{"formula": "BeZn2CdSeTe3", "sg": "Pm", "xc": "r²SCAN", "density [g/cm³]": 5.474, "mean distance to the nearest neighbour [Å]": 2.491, "lattice constant a [Å]": 7.379, "lattice constant b [Å]": 4.219, "lattice constant c [Å]": 7.398, "β of the conventional cell [°]": 109.9}
{"formula": "Ag2CdGeTe4", "sg": "I-42m", "xc": "r²SCAN", "density [g/cm³]": 5.862, "mean distance to the nearest neighbour [Å]": 2.693, "lattice constant a [Å]": 6.361, "lattice constant c [Å]": 12.76, "mean distance from Ag to its 4 nearest neighbours [Å]": 2.768}
{"formula": "Ca3Y2LuRh6", "sg": "Cmmm", "xc": "r²SCAN", "density [g/cm³]": 7.698, "mean distance to the nearest neighbour [Å]": 2.896, "lattice constant a [Å]": 4.797, "lattice constant b [Å]": 14.40, "lattice constant c [Å]": 6.810, "mean distance from Y to its 8 nearest neighbours [Å]": 2.882}
{"formula": "CaOCl", "sg": "C2/m", "xc": "r²SCAN", "density [g/cm³]": 2.493, "mean distance to the nearest neighbour [Å]": 2.200, "lattice constant a [Å]": 6.560, "lattice constant b [Å]": 4.076, "β of the conventional cell [°]": 95.39, "mean distance from the Cl site to its 10 nearest neighbours [Å]": 3.356}
{"formula": "Ta2GaGe", "sg": "R3m", "xc": "r²SCAN", "density [g/cm³]": 12.47, "mean distance to the nearest neighbour [Å]": 2.798, "lattice constant a [Å]": 2.951, "lattice constant c [Å]": 26.70, "mean distance from the Ge site to its 6 nearest neighbours [Å]": 2.795}
{"formula": "rock-salt CdS", "sg": "Fm-3m", "case": "-0.5% biaxial strain in the (110) plane", "measured": "unstrained CdS (P63mc): density 4.82 g/cm³ (300 K)", "xc": "HSE", "density [g/cm³]": 5.951, "mean distance to the nearest neighbour [Å]": 2.713, "shortest distance from S to its first shell of neighbours [Å]": 2.713, "longest distance from S to its first shell of neighbours [Å]": 2.726, "strain normal to the (110) plane [%]": 0.434}
{"formula": "ordered Sr1.5Ca0.5SO", "sg": "Cmmm", "xc": "r²SCAN", "density [g/cm³]": 3.739, "mean distance to the nearest neighbour [Å]": 2.736, "lattice constant a [Å]": 8.013, "lattice constant b [Å]": 11.03, "lattice constant c [Å]": 4.011, "mean distance from O to its 6 nearest neighbours [Å]": 2.809}
{"formula": "NbTiN2", "sg": "Pmc2_1", "xc": "r²SCAN", "density [g/cm³]": 6.809, "mean distance to the nearest neighbour [Å]": 2.175, "lattice constant a [Å]": 2.782, "lattice constant b [Å]": 5.849, "lattice constant c [Å]": 5.059, "mean distance from the Ti site to its 6 nearest neighbours [Å]": 2.172}
{"formula": "La4Y4BiSb3", "sg": "I4mm", "xc": "r²SCAN", "density [g/cm³]": 6.471, "mean distance to the nearest neighbour [Å]": 3.311, "lattice constant a [Å]": 6.551, "lattice constant c [Å]": 17.76, "mean distance from Bi to its 9 nearest neighbours [Å]": 3.356, "mean distance from Sb to its 9 nearest neighbours [Å]": 3.337}
{"formula": "ordered GdCoSi1.5Ge1.5", "sg": "C2", "xc": "GGA-PBEsol", "density [g/cm³]": 7.473, "mean distance to the nearest neighbour [Å]": 2.377, "lattice constant a [Å]": 5.855, "lattice constant b [Å]": 9.515, "lattice constant c [Å]": 5.860, "β of the conventional cell [°]": 90.48}
{"formula": "HgSiN2", "sg": "I-42d", "xc": "r²SCAN", "density [g/cm³]": 8.718, "mean distance to the nearest neighbour [Å]": 1.896, "lattice constant a [Å]": 4.854, "lattice constant c [Å]": 8.301, "mean distance from the Hg site to its 4 nearest neighbours [Å]": 2.347}
{"formula": "CaCoAlSi2", "sg": "I-4m2", "xc": "r²SCAN", "density [g/cm³]": 3.745, "mean distance to the nearest neighbour [Å]": 2.536, "lattice constant a [Å]": 3.928, "lattice constant c [Å]": 10.47, "mean distance from the Co site to its 4 nearest neighbours [Å]": 2.411}
{"formula": "BS (boron monosulfide)", "sg": "Fmm2", "xc": "HSE06+D3", "density [g/cm³]": 2.602, "mean distance to the nearest neighbour [Å]": 1.826, "lattice constant a [Å]": 3.015, "lattice constant b [Å]": 13.91, "lattice constant c [Å]": 5.218, "mean distance from the S site to its 3 nearest neighbours [Å]": 1.930}
{"formula": "SrCu2F6", "sg": "P-31m", "xc": "r²SCAN", "density [g/cm³]": 4.341, "mean distance to the nearest neighbour [Å]": 2.061, "lattice constant a [Å]": 5.341, "lattice constant c [Å]": 5.089, "mean distance from the Cu site to its 6 nearest neighbours [Å]": 2.012}
{"formula": "VMoSiGe", "sg": "Pmm2", "xc": "GGA-PBEsol", "density [g/cm³]": 7.204, "mean distance to the nearest neighbour [Å]": 2.522, "lattice constant a [Å]": 2.946, "lattice constant b [Å]": 7.539, "lattice constant c [Å]": 5.139, "mean distance from the V site to its 12 nearest neighbours [Å]": 2.739}
{"formula": "ordered GaAs0.5Sb0.5", "sg": "P4/nmm", "xc": "r²SCAN", "density [g/cm³]": 6.377, "mean distance to the nearest neighbour [Å]": 2.708, "lattice constant a [Å]": 5.383, "lattice constant c [Å]": 6.041, "mean distance from the Ga site to its 6 nearest neighbours [Å]": 2.849}
{"formula": "Ag2HgGeS2TeSe", "sg": "P1", "xc": "r²SCAN", "density [g/cm³]": 6.111, "mean distance to the nearest neighbour [Å]": 2.424, "lattice constant a [Å]": 5.846, "lattice constant b [Å]": 5.878, "lattice constant c [Å]": 7.251, "mean distance from the Ge site to its 4 nearest neighbours [Å]": 2.371}
{"formula": "Sr3CaGe4", "sg": "Cm", "xc": "r²SCAN", "density [g/cm³]": 4.432, "mean distance to the nearest neighbour [Å]": 2.921, "lattice constant a [Å]": 9.517, "lattice constant b [Å]": 8.281, "lattice constant c [Å]": 6.123, "β of the conventional cell [°]": 112.9}
{"formula": "NaLi2Ac3Sb3H3", "sg": "R3", "xc": "GGA-PBEsol", "density [g/cm³]": 7.130, "mean distance to the nearest neighbour [Å]": 2.404, "lattice constant a [Å]": 8.037, "lattice constant c [Å]": 13.57, "mean distance from Li to its nearest neighbour [Å]": 2.092, "mean distance from Na to its nearest neighbour [Å]": 2.353}
{"formula": "CsKNb2O6", "sg": "R3m", "xc": "r²SCAN", "density [g/cm³]": 5.333, "mean distance to the nearest neighbour [Å]": 2.063, "lattice constant a [Å]": 5.833, "lattice constant c [Å]": 14.38, "mean distance from the Cs site to its 3 nearest neighbours [Å]": 2.862}
{"formula": "Zr3Nb3Ir2", "sg": "R32", "xc": "r²SCAN", "density [g/cm³]": 10.62, "mean distance to the nearest neighbour [Å]": 2.705, "lattice constant a [Å]": 7.459, "lattice constant c [Å]": 9.117, "mean distance from the Zr site to its 14 nearest neighbours [Å]": 3.066}
{"formula": "Ge3InGaTe6", "sg": "R3m", "xc": "r²SCAN+rVV10", "density [g/cm³]": 6.311, "mean distance to the nearest neighbour [Å]": 2.823, "lattice constant a [Å]": 4.129, "lattice constant c [Å]": 62.46, "mean distance from the In site to its 6 nearest neighbours [Å]": 2.972}
{"formula": "ordered TaSi0.5Ge1.5", "sg": "P3m1", "xc": "r²SCAN", "density [g/cm³]": 7.268, "mean distance to the nearest neighbour [Å]": 2.468, "lattice constant a [Å]": 3.846, "lattice constant c [Å]": 10.84, "mean distance from the Ta site to its 4 nearest neighbours [Å]": 2.533}
{"formula": "Al4NPAs2", "sg": "P-4m2", "xc": "r²SCAN", "density [g/cm³]": 3.417, "mean distance to the nearest neighbour [Å]": 2.249, "lattice constant a [Å]": 3.764, "lattice constant c [Å]": 10.39, "mean distance from the Al site to its first shell of neighbours [Å]": 2.265}